According to r2SCAN molecular dynamics, a primary knock-on oxygen atom in IGZO (layered, Ga/Zn ordered, cell edges b < a < c, bound to 1 Ga and 3 In, 182 atoms in the cell, 0 K, PKA direction [-1 0.49 -0.37] (60° from the nearest bond direction), aimed 0.8 Å wide of the Zn atom 3.7 Å ahead) (remark: may be off, as a trajectory didn't conserve energy well) has a peak kinetic energy of the most energetic secondary recoil for a primary recoil of 20.6 eV of 5.2 eV.

According to r2SCAN molecular dynamics, a recoiling B atom in BN (hexagonal BN structure, bonded to 3 N, 192-atom cell at 0 K, at r2SCAN+rVV10's lattice, kicked about 3° off [-1010], 3° from pointing at a bonded neighbour, on a line that passes 0.1 Å from the N atom 1.4 Å ahead) has a peak kinetic energy of the most energetic secondary recoil for a primary recoil of 11.9 eV of 6.5 eV, a peak kinetic energy of the most energetic secondary recoil for a primary recoil of 17.2 eV of 10.3 eV, a peak kinetic energy of the most energetic secondary recoil for a primary recoil of 20.6 eV of 12.7 eV, a peak kinetic energy of the most energetic secondary recoil for a primary recoil of 24.8 eV of 16.2 eV, a peak kinetic energy of the most energetic secondary recoil for a primary recoil of 29.7 eV of 20.1 eV and a peak kinetic energy of the most energetic secondary recoil for a primary recoil of 35.7 eV of 25.1 eV.